Simulation summary

Task: estimate the PBEsol result for a (100)-oriented BaI4 surface in #2 (thickness t = 5.7 Å).
Answer: ionization potential (IP) 6.2 eV